Calculated properties

Q: What does r2SCAN give for Be substituting for Si at the C-core basal-plane 90° Shockley partial in SiC (silicon carbide) in P6₃mc (4H polytype, Burgers vector 1/3⟨1-100⟩, line along ⟨11-20⟩, glide plane (0001), core structure: glide set, with the double-period reconstruction, one defect per 12.3 Å of line)?
A: The nearest-neighbor distance of Be at the dislocation core, charge state -1 is 1.70 Å, the Löwdin Q(Be), core site, charge state -1 is 1.49 e, the Hirshfeld moment on the Be atom at the dislocation core (q = -1) is 0.02 Bohr magnetons, the distance of the lowest-energy site from the dislocation core centre, charge state -1 is 0.9 Å and the excess Voronoi volume, in the undecorated dislocation core, of the lowest-energy site for defect charge -1 is 5.9 %.

Q: What does r2SCAN give for Be_Si at the 90° Shockley partial in Si (silicon) in Fd3̄m (Burgers vector 1/6⟨112⟩, line along ⟨110⟩, glide plane (111), core structure: glide set, with the single-period reconstruction, one defect per 15.4 Å of line)?
A: The shortest interatomic distance from Be in the bulk crystal (charge state -2) is 2.21 Å and the q_Löwdin(Be), bulk, defect charge -2 is 1.36 e.

Q: What does r2SCAN give for interstitial beryllium at the 30° Shockley partial with an phosphorus core in InP (indium phosphide) in F4̄3m (Burgers vector 1/6⟨112⟩, line along ⟨110⟩, glide plane (111), core structure: glide set, with its core atoms paired along the line, one defect per 16.7 Å of line)?
A: The shortest interatomic distance from Be in the bulk crystal (charge state +2) is 2.22 Å and the q_Löwdin(Be), bulk, defect charge +2 is 1.46 e.